DFT results

Calculations on a Re_Ge center in alpha-germanium selenide with DD-RSH-CAM (remark: this charge state isn't settled) yield a d_min(Re–Ge), q = -2 of 2.43 Å and a rhenium displacement from the lattice site in the -2 charge state of 0.95 Å.